Calculated properties

crystal; symmetry; functional; result
HfTiSnC; P6₃mc, no. 186; r²SCAN; bulk modulus B 145 GPa
Ca₃InAl; Cmcm, no. 63; r²SCAN; volume 30.1 Å³/atom
MnFe₂NiN; P4/mmm, no. 123; r²SCAN; "L* value 73; a* coordinate in CIELAB color space -1; yellowness (b*) -3; C*ab 3"
Ni₁₅RhGe₄; P4/mmm, no. 123; r²SCAN; "EFG tensor eigenvalue Vzz for Rh -1.48 ×10²¹ V/m²; EFG asymmetry (Rh) 0.00"